r2SCAN predicts that hexagonal hafnium in P63/mmc, hexagonal (under [10-10] uniaxial tensile stress) (remark: past the first instability in r2SCAN) has a separation of the neighboring hafnium atoms pulled apart most under tensile loading to 7.5% strain of 3.362 angstrom, a separation of the neighboring hafnium atoms pulled apart most under tensile loading to 10% strain of 3.419 angstrom, a separation of the neighboring hafnium atoms pulled apart most under tensile loading to 12.5% strain of 3.478 angstrom, a separation of the neighboring hafnium atoms pulled apart most under tensile loading to 15% strain of 3.538 angstrom, a separation of the neighboring hafnium atoms pulled apart most under tensile loading to 17.5% strain of 3.599 angstrom and a separation of the neighboring hafnium atoms pulled apart most under tensile loading to 20% strain of 3.662 angstrom. rev-vdW-DF2 predicts that an adlayer of atomic C on Ir(100) (1.19 nm² cell) (remark: the surface itself rearranges; lies above a mixture of thinner and denser layers in rev-vdW-DF2; may be far too high, as forms that rebuild the surface were set aside) has an average formation energy per adsorbate at a coverage of 13.4 nm⁻², relative to gas-phase CH4 and H2 of 1.83 eV. r²SCAN on HSE06 geometries gives a substitutional In impurity (InC) in cubic carbon in Fd-3m, cubic (charge +1, spin 1, about C3v symmetry, nucleus: In with 12 C at 1.88 to 2.59 Å, part of the defect, 1.93 Å from the atom with the most spin) (remark: the isotropic part lacks core polarization) a ¹¹⁵In isotropic hyperfine constant of -336 MHz and a ¹¹⁵In dipolar hyperfine coupling T (A∥ = A_iso + 2T) of -68.6 MHz. PBEsol gives structurally amorphous Ta45Si30C25 (quenched from the melt) (remark: some light atoms bonded to each other; a learned potential made the glass) a minimum C–C nearest-neighbour separation of 1.40 angstrom, a min. C-to-Si NN distance of 1.79 angstrom, a min. C-to-Ta NN distance of 2.04 angstrom, a minimum Si–Si nearest-neighbour separation of 2.30 angstrom, a min. Si-to-Ta NN distance of 2.38 angstrom and a minimum Ta–Ta nearest-neighbour separation of 2.69 angstrom. r²SCAN+rVV10 predicts that the reaction GeCl3* + H* → GeCl2* + HCl(g) (elimination from an adsorbed fragment; the group's Cl leaves with the other site's H) at neighbouring atoms of two dimers in one row (Ge-GeCl3 and Ge-H) on otherwise H-covered Ge(001)-2×1 (2.56 nm² cell) (remark: not checked against measurements) has a reaction energy to separated products at the most favourable site found of 1.43 eV. PBEsol (partly with r²SCAN force constants) + T-matrix and Boltzmann transport gives a Gd-on-Ga substitution (GdGa) in rhombohedral indium gallium zinc oxide in R3m, rhombohedral (modeled as ordered, uncharged defects at 1E20/cm³) (remark: the same calculation in r2SCAN missed its lab check; the real, disordered material conducts heat much less well) an average phonon-defect relaxation rate 1/τ at 0.5 THz, force-constant change only of 0.0056 ns⁻¹, an average phonon-defect relaxation rate 1/τ at 1 THz, force-constant change only of 0.10 ns⁻¹, an average phonon-defect relaxation rate 1/τ at 1.5 THz, force-constant change only of 0.68 ns⁻¹, an average phonon-defect relaxation rate 1/τ at 2 THz, force-constant change only of 7.4 ns⁻¹, an average phonon-defect relaxation rate 1/τ at 3 THz, force-constant change only of 35 ns⁻¹ and an average phonon-defect relaxation rate 1/τ at 4 THz, force-constant change only of 41 ns⁻¹. LAK on r²SCAN geometries gives an O atom (bonded to 2 In and 2 Zn; 3.09 Å from the defect) at an O vacancy holding one H (charge -1; as H on metal; the missing O was bonded to 2 In and 1 Ga; nearest metals In at 2.0 Å, In at 2.1 Å, Ga at 2.1 Å, Zn at 2.7 Å and Zn at 3.2 Å) in amorphous In-Ga-Zn oxide (In:Ga:Zn = 2:1:1) (remark: such values missed their lab check; a learned potential made the glass; it may ionize in a larger cell; metals trap two of the electrons, and in HSE06 such forms are almost never as stable as charge +1; the sign means little, as η is near 1) a ¹⁷O quadrupolar coupling constant C_Q of -1.06 MHz. optB86b-vdW on r²SCAN geometries predicts that a neutral Ni-site vacancy (VNi) in orthorhombic dinickel silicide in Pnma, orthorhombic (remark: not checked against measurements) has an E_f (bulk Ni reference) of 1.16 eV. HSE06 on r²SCAN geometries predicts that an O atom (bonded to 2 In and 1 Ga; 3.66 Å from the defect) at interstitial H (charge +1; as a hydroxyl; nearest metals Ga at 2.3 Å, Ga at 2.5 Å, In at 2.5 Å, Ga at 2.6 Å and Ga at 3.0 Å) in In-Ga-O in the amorphous phase (In:Ga at. ratio 1:5) (remark: such values missed their lab check; a learned potential made the glass) has a ¹⁷O quadrupolar coupling constant C_Q of 5.22 MHz. r²SCAN+rVV10 on rescaled rev-vdW-DF2 geometries predicts that a layer of H atoms adsorbed on the Ru(10-11) surface (10.6 H atoms per nm²) (remark: the same calculation in rev-vdW-DF2 missed its lab check on pure metals) has an average adsorption energy per H atom with respect to ½ H2(g), negative for exothermic adsorption of -0.70 eV. HISS gives a missing Si atom close to the Si2N2O/Si(001) heterointerface (3.5 Å into the Si from interface 1, at a site bonded to 4 Si) (remark: one site in one model; one charge is only metastable; a nearby site is lower; a lower state of another sort isn't counted; a broken-symmetry spin state; the same calculation in HSE06 missed its lab check) a (+2/+1) charge transition level above the Si VBM of -0.19 eV and a (-1/-2) charge transition level above the Si VBM of 1.47 eV. harmonic transition-state theory on rev-vdW-DF2 gives breakdown of Ti(NH2)(HI)I2 already adsorbed on N/Ti-terminated TiN(100) into Ti(NH2)I2* and HI* (remark: this method missed its lab check on barriers; no saddle was found on the path) a log10 of the reverse reaction rate per site in s⁻¹ at unit coverages and 300 °C of 13.1. r2SCAN gives Y_Al at an a-type edge threading dislocation in hexagonal aluminum nitride in P63mc, hexagonal (Burgers vector 1/3⟨11-20⟩, line along [0001], glide plane (1-100), core structure: 4 ring, one defect per 10.0 Å of line) (remark: this method missed its lab check in Si; the clean core has a lower form, which was corrected for) an E_b to the dislocation (E_b > 0 attractive), E_F − E_VBM = 0.56 eV of 3.62 eV and an E_b to the dislocation (E_b > 0 attractive), E_F − E_VBM = 3.09 eV of 3.62 eV. harmonic transition-state theory on RPBE//rev-vdW-DF2 gives the ZrF* → Zr* + F* step on ZrSi2(021) terminated by Si (axes c < a < b) a log10 of the rate constant of the forward reaction in s⁻¹ at 200 °C of -6.7, a log10 of the rate constant of the forward reaction in s⁻¹ at 300 °C of -3.4, a log10 of the rate constant of the forward reaction in s⁻¹ at 400 °C of -1.1 and a log10 of the reverse reaction rate per site in s⁻¹ at unit coverages and 300 °C of 6.7. r2SCAN gives a C3≡Si• dangling bond near the SiO2/4H-SiC polar-face interfaces, model 3 (0.6 Å into the 4H-SiC from interface 1, the Si face, (0001), of 4H-SiC against SiO2, total charge 0, reaction: Si• + HF → Si-F + H) (remark: one path at one site in one model; not checked against measurements) a ΔE of reaction, isolated reactants to isolated products of -0.64 eV. ωB97M-V/SMD//B3LYP-D4 predicts that the Si-O bond-breaking step in the wet etch of SiF3-OHf(OH)3 (cluster model of Hf silicate) by aqueous F⁻ (3 additional explicit water molecules, 1 M etchant, associative mechanism) (remark: this method missed its lab check; includes the metal's uptake of water; the metal may hold too few waters; forms with a further bridge, which can be much lower, were left out) has a reactant complex (RC) electronic energy relative to infinitely separated reactants of -125.1 kJ/mol, a relative electronic energy of TS1 (Si–F bond forming, separated reactants = 0) of -124.1 kJ/mol, a ΔE_elec of the first intermediate (adduct) vs. separated reactants of -154.9 kJ/mol, a ΔE_elec of transition state TS2 (2-fold H transfer) vs. separated reactants of -96.1 kJ/mol, a ΔE_elec of INT2 (adduct) vs. separated reactants of -129.6 kJ/mol and a relative electronic energy of the third saddle point, Si-O bond forming and one H transfer, referenced to the infinitely separated reactants of -113.0 kJ/mol. HISS predicts that an O vacancy holding one H in amorphous Al-Sn-Zn oxide (Al:Sn:Zn = 1:2:4) (remark: a learned potential made the glass; not checked against measurements; leaves out levels buried in the valence band; some of its traps are shallow in r2SCAN, and may ionise in a larger cell) has a SD over sites of the filled KS defect level, q = -1 of 0.28 eV. r²SCAN + Landauer transport gives Mn substituting for Ni at the Σ5 (210)[001] symmetric tilt grain boundary in CsCl-type NiAl (2.73 solute atoms per nm²) (remark: this method missed its lab check on pure metals' clean boundaries; what a magnetic solute adds depends strongly on the functional; may not be converged) a Δγ_GB (specific resistance change from the clean GB) of 0.315 fΩ m², a specific resistance of 1.13 fΩ m², an average probability of electron reflection of 53.5 % and a conductance per area from the Landauer formula of 0.4727 ×10¹⁵ S/m². ωB97M-V/SMD//B3LYP-D4 gives the reaction of H3PO4(aq) with the low-k SiOCH model cluster Si(CH3)(OH)2-OSiH3 that cleaves the Si–O bond (no additional explicit H2O molecules, 1 mol/L etchant, direct route without an adduct) (remark: this method missed its lab check) a Gibbs free energy of the reactant complex relative to the separated reactants at 25 °C of 9.6 kJ/mol, a Gibbs free energy of the TS relative to separated reactants, Si-O formation with Si-O cleavage and H transfer, at 25 °C of 99.0 kJ/mol and a ΔG of the product complex vs. separated reactants (25 °C) of 18.5 kJ/mol. B3LYP-D4/C-PCM predicts that transition state 2 for aqueous-phase rupture of the Si–O bond by H₂O in a Si(OH)F2-OSiH3 cluster representing SiO2 (2 further explicit waters, in pure water, associative path; at this point: H transfer) has a Si–O distance to the leaving group of 1.818 angstrom and an unsigned wavenumber of the imaginary mode of 528 cm^-1. RPBE gives a supported Pd_6 cluster on bare ZrN(100) (most stable cluster geometry obtained, surface reaction not included) (remark: the same calculation in r2SCAN+rVV10 missed its lab check; the program warned about an electronic state; this method wrongly makes the bulk metal magnetic) an energy per metal atom referenced to the bulk phase of the metal of 0.29 eV. r²SCAN+rVV10 gives one Ru adatom at the triangular-microfaceted B step of the Re(0001) surface (remark: this method missed its lab check on barriers) an upper-terrace diffusion barrier (hopping) of 0.474 eV, an activation energy for adatom hopping along the foot of the step of 0.471 eV, a hopping barrier for interlayer transport down the step, measured from the upper-edge site of 0.727 eV, an E_ES (hopping), descent saddle relative to terrace saddle of 0.320 eV, a step-down diffusion barrier via atomic exchange, relative to the upper-edge site of 0.691 eV and a saddle-point energy for step descent by exchange relative to the terrace-diffusion saddle point of 0.284 eV. r²SCAN-D4//ωB97X-D3(BJ) gives NiCl2 + AlI3 → NiClI + AlClI2 (gas-phase ligand exchange) (remark: not checked against measurements) a ΔH of reaction at 298 K of -34.1 kJ/mol. DLPNO-CCSD(T)/CBS//B3LYP-D4 plus ωB97M-V/SMD solvation predicts that the aqueous cleavage of the Si-O bond of Si(OSiH3)(OH)2-OH (a cluster model of SiO2) by HF with HCl (3 further explicit waters, etchant at 1 mol/L, its parts already together, associative path) (remark: this method missed its lab check) has a Gibbs free energy of the reactant complex relative to the separated reactants at 25 °C of 15.4 kJ/mol, a ΔG(separated reactants → TS1) for Si-F formation with 3 H transfers at 25 °C of 64.8 kJ/mol, a Gibbs free energy of the first intermediate (adduct) relative to the separated reactants at 25 °C of 15.8 kJ/mol, a ΔG of the second intermediate vs. separated reactants (adduct, 25 °C) of 13.9 kJ/mol, a Gibbs energy at 25 °C of the second transition state, where the silicon–oxygen bond breaks, referenced to infinitely separated reactants of 19.3 kJ/mol and a ΔG of the product complex vs. separated reactants (25 °C) of -16.2 kJ/mol. r2SCAN predicts that a freestanding 1.16-nm-thick (111)-oriented thin film of tetragonal titanium aluminide in P4/mmm, tetragonal (hkl and uvw in the 4-atom cell basis, number of atomic layers = 5, temperature 300 K, transport direction [11-2]) (remark: not checked against measurements; magnetic here, unlike the bulk, perhaps spuriously) has a ballistic-limit G/W (chemical potential shift Δμ = -0.2 eV) of 7.00 G₀/nm, a ballistic-limit G/W (chemical potential shift Δμ = -0.1 eV) of 7.09 G₀/nm, a ballistic-limit G/W (chemical potential shift Δμ = +0.1 eV) of 6.94 G₀/nm and a ballistic-limit G/W (chemical potential shift Δμ = +0.2 eV) of 6.82 G₀/nm. HSE06 predicts that a Zn–vacancy defect pair (ZnGa–VGa) in zinc-blende gallium(III) arsenide in F-43m, cubic (total magnetization (μB): 0 for q = -2, 1 for q = -3) (remark: the same atoms are lower as another defect; the spin is unsure; the pair isn't bound at some charges) has a configuration-coordinate difference ΔQ between the q = -2 and q = -3 equilibrium geometries of 9.85 amu^½ Å and a largest atomic displacement between the -2 and -3 charge states of 0.87 angstrom. RPBE on r²SCAN geometries gives Ca diffusion via vacancies in trigonal ditantalum nitride in P-31m, trigonal (at a Ta lattice site with a paired Ta vacancy, rich limits bounded by the pure elements or by spontaneously forming vacancies, no competing compounds included) (remark: the same calculation in r2SCAN missed its lab check; diffusion in real samples may be far faster) an activation energy for diffusion including vacancy formation in the tantalum-rich limit of 5.70 eV and an activation energy for diffusion including vacancy formation in the nitrogen-rich limit of 4.52 eV. binary-encounter-Bethe (BEB) theory on Hartree-Fock orbitals with an ωB97M-V threshold gives gaseous Co(acac)(C2H4) (name: (acetylacetonato)(ethylene)cobalt) (remark: not checked against measurements) a Maxwellian electron-impact ionization rate coefficient at T_e = 2 eV of 6.7e-16 m³/s, a Maxwellian electron-impact ionization rate coefficient at T_e = 3 eV of 4.3e-15 m³/s, a Maxwellian electron-impact ionization rate coefficient at T_e = 5 eV of 2.5e-14 m³/s and a Maxwellian electron-impact ionization rate coefficient at T_e = 10 eV of 1.3e-13 m³/s. RPBE//r²SCAN+rVV10 predicts that the removal of one surface atom as SiHCl2(g) on Si(111), with one H on each top Si atom, after adsorbing 1.7 HCl per nm² (1.15 nm² cell) (remark: not checked against measurements; a rebuilt layer, which a real surface needn't reach; an upper bound) has a removal energy of the most easily removed site found, with surface species providing any ligands of 2.31 eV. HSE06 on r²SCAN geometries predicts that a Ga atom (bonded to 4 O; 3.13 Å from the defect) at an O vacancy holding two H (charge +2; as one H on metal and a hydroxyl; the missing O was bonded to 2 Ga and 1 Zn; nearest metals Zn at 1.7 Å, Ga at 1.8 Å, Ga at 3.0 Å, Ga at 3.1 Å and Ga at 3.6 Å) in Ga-Zn-O in the amorphous phase (Ga:Zn at. ratio 1:1) (remark: such values missed their lab check; a learned potential made the glass; includes a lasting rearrangement of the glass) has a ⁷¹Ga NMR quadrupolar coupling parameter C_Q of -23.7 MHz. rev-vdW-DF2 predicts that AlH2Cl adsorbed on Al-terminated Ni2Al3(10-11) has a ΔZPE_ads of 0.04 eV, a net Bader charge of the adsorbate of -1.23 e, a work-function difference between the surface with and without the adsorbate, one adsorbate per 1.21 nm² of 0.44 eV and a wavenumber of the stiffest harmonic adsorbate mode of 1851 cm^-1. r²SCAN ΔSCF on r²SCAN+rVV10 geometries predicts that a Si atom (in C8H24GeO2SbSi2; bonded to 3 C and Sb; one of 2 alike) of the adsorbed product of the step O-Ge(OMe)3* + Sb(SiMe3)3 → O-Ge(OMe)2(Sb(SiMe3)2)* + SiMe3(OMe) (earlier: Ge(OMe)4 binds at O-H and loses OMe as MeOH) on silanol-terminated SiO2 (α-cristobalite, (101) face) with 4.9 single ≡Si–OH sites per nm² (at a coverage of 0.61/nm²) (remark: its lab check passed, but had no case like this; the product may have lower forms; less sure, as electrons probably drifted into a level that the hole pulls down) has a Si 2p3/2 core ionization energy (relative to the vacuum level of the surface with no adsorbate, calibrated using one experimental peak) of 105.86 eV, a Si 2p3/2 relative binding energy (substrate line set to zero) of -2.79 eV and a Si 2p3/2 final-state shift vs. the substrate line of -1.13 eV.